First-principles data

In3Al2Sb4As (space group Imm2) by r2SCAN → Voigt–Reuss–Hill shear modulus 27.14 GPa, Hill Young's modulus E$_{H}$ 69.18 GPa, Poisson's ratio (Voigt–Reuss–Hill average) 0.274, Vickers hardness (empirical model) 4.098 GPa, aggregate compressional wave velocity V$_{P}$ 4.142 km s⁻¹
Ni2In-type dicobalt germanide by PBEsol → lattice constant a 3.943 Å, c-axis lattice parameter 4.923 Å, ρ$_{calc}$ 9.542 g cm⁻³, mean NN distance 2.338 Å; vs experiment: a = 3.917, c = 5.045 Å (NiAs type), density = 8.91 g/cm³ (hexagonal)
UAu$_{4}$Al (space group F$\bar{4}$3m) by HSE06 → net spin moment 0.50 μB/atom
Ca$_{2}$BiNbO$_{6}$ (space group C2/m), -3% strain along the [010] axis, no transverse cell relaxation by HSE06 → mean NN distance 2.071 Å, shortest Ca nearest-neighbour distance 2.313 Å, maximum first-shell Ca–neighbour separation r$_{max}$ 2.404 Å